Computed values

DFT (r2SCAN) run on amorphous HfO2 with 6.7 OH per nm², recoil ejection of OH from the surface, kick along the outward normal to the group OH as a whole, which has 2 O-Hf bonds to the surface and whose O lies 1.41 Å below the highest atom, 1.19 nm² cell at 0 K (remark: a learned potential made the glass) finished: ⟨d(O-Hf)⟩ to the surface before the kick = 2.17 Å, length of the group's internal O-H bond before the kick = 0.96 Å, net Bader charge on the group before the kick = -0.69 e, Bader partial charge on the recoil oxygen atom before it is kicked = -1.33 e, average net atomic charge (Bader) per Hf atom bonded to it before the recoil is applied = 2.65 e